Crystal	Space group	System	Functional	Remark	Result
Ba3 Mo1 O6	C2/m, No. 12	+1% biaxial strain in the (010) plane	r2SCAN meta-GGA	-	energy relative to the unstrained cell 1.653 meV/atom; mean in-plane stress, positive in tension 1.547 GPa
As2 S1 Se2	R-3m, No. 166	-2.25% biaxial strain in the (0001) plane, other dimensions held	rev-vdW-DF2	-	energy relative to the unstrained cell 11.13 meV/atom; mean in-plane stress, positive in tension -3.631 GPa
O12 Sc6 W1	R-3, No. 148	+1.8% shear strain between [1-100] and [0001]	SevenNet-0 (machine-learned potential)	-	energy relative to the unstrained cell 0.965 meV/atom; shear stress 1.468 GPa
Cd2 Cs2 Sn1 Te4	C2/m, No. 12	-3% uniaxial strain along [100], other dimensions held	GGA-PBEsol	-	energy relative to the unstrained cell 4.529 meV/atom; uniaxial stress, positive in tension -1.355 GPa
Ag2 Hg1 S3 Se1 Sn1	Cm, No. 8	-1% uniaxial strain along [010]	r2SCAN meta-GGA	-	energy relative to the unstrained cell 0.334 meV/atom; uniaxial stress, positive in tension -0.416 GPa
fergusonite LaNbO$_4$	C2/c, No. 15	-1.6% uniaxial strain along [001]	r2SCAN meta-GGA	-	energy relative to the unstrained cell 1.115 meV/atom; uniaxial stress, positive in tension -1.714 GPa
B1 Hg2 Li1 Se4	I-4, No. 82	+3% biaxial strain in the (001) plane	GGA-PBEsol	-	energy relative to the unstrained cell 7.438 meV/atom; mean in-plane stress, positive in tension 1.686 GPa
Cl5 Fr2 O1 W1	I4mm, No. 107	+2% biaxial strain in the (001) plane	GGA-PBEsol	-	energy relative to the unstrained cell 1.281 meV/atom; mean in-plane stress, positive in tension 0.268 GPa
P2 Pd1	C2/c, No. 15	-0.8% uniaxial strain along [001]	MACE-MPA-0 (machine-learned potential)	-	energy relative to the unstrained cell 0.936 meV/atom; uniaxial stress, positive in tension -2.210 GPa
chalcopyrite ZnSiN$_2$	-	+1% biaxial strain in the (001) plane	PET-OMAD-S (machine-learned potential)	-	energy relative to the unstrained cell 1.673 meV/atom; mean in-plane stress, positive in tension 2.617 GPa
Ga3AlAs2Sb2	R3m	-1% uniaxial strain along [1-100]	MACE-MPA-0 (machine-learned potential)	-	energy relative to the unstrained cell 0.567 meV/atom; uniaxial stress, positive in tension -0.677 GPa
NaLa2TaO6	P21/c	+0.75% shear strain between [010] and [100]	CHGNet 0.3.0 (machine-learned potential)	-	energy relative to the unstrained cell 0.096 meV/atom; shear stress 0.282 GPa
Li2 S1 Te3 Tl2	C2, No. 5	-1% biaxial strain in the (001) plane	r2SCAN meta-GGA	-	energy relative to the unstrained cell 0.825 meV/atom; mean in-plane stress, positive in tension -0.418 GPa
chalcopyrite CdSnSb$_2$	-	-1.2% biaxial strain in the (100) plane	GGA-PBEsol	-	energy relative to the unstrained cell 1.750 meV/atom; mean in-plane stress, positive in tension -0.678 GPa
ZrMo2O8	C2/c	-0.75% uniaxial strain along [001]	r2SCAN+rVV10	-	energy relative to the unstrained cell 0.361 meV/atom; uniaxial stress, positive in tension -1.203 GPa
Al6Si5	R-3c	-2.4% biaxial strain in the (0001) plane, other dimensions held	GGA-PBEsol	-	energy relative to the unstrained cell 13.10 meV/atom; mean in-plane stress, positive in tension -4.807 GPa
Cu2O	Pn-3m	-1.5% biaxial strain in the (111) plane	PET-MAD-S 1.6 (machine-learned potential)	-	energy relative to the unstrained cell 0.497 meV/atom; mean in-plane stress, positive in tension -0.441 GPa
Sn2Pt2S7Te	Cm	+1.8% shear strain between [001] and [010]	PET-MAD-S 1.6 (machine-learned potential)	-	energy relative to the unstrained cell 0.500 meV/atom; shear stress 0.375 GPa
beta-NaS	P63/mmc	+3% biaxial strain in the (0001) plane, other dimensions held	GGA-PBEsol	-	energy relative to the unstrained cell 7.563 meV/atom; mean in-plane stress, positive in tension 2.098 GPa
B3As2Sb	Imm2	-1.2% biaxial strain in the (010) plane	PET-OMat-S (machine-learned potential)	-	energy relative to the unstrained cell 3.859 meV/atom; mean in-plane stress, positive in tension -3.458 GPa
Bi2 Ca1 Mg2	P-3m1, No. 164	-1.5% biaxial strain in the (0001) plane	GGA-PBEsol	-	energy relative to the unstrained cell 3.688 meV/atom; mean in-plane stress, positive in tension -1.335 GPa
VPd3	Pm-3m	+1.5% uniaxial strain along [111]	HISS	not the ground state; doubtful	energy relative to the unstrained cell 2.131 meV/atom; uniaxial stress, positive in tension 2.908 GPa
Ga1 N2 Sc1	P2/m, No. 10	+2.4% biaxial strain in the (100) plane, other dimensions held	PET-OMAD-S (machine-learned potential)	-	energy relative to the unstrained cell 18.63 meV/atom; mean in-plane stress, positive in tension 11.21 GPa
Ag2 Pb1 S4 Zn1	I-4, No. 82	-1.5% biaxial strain in the (001) plane	GGA-PBEsol	-	energy relative to the unstrained cell 1.702 meV/atom; mean in-plane stress, positive in tension -0.791 GPa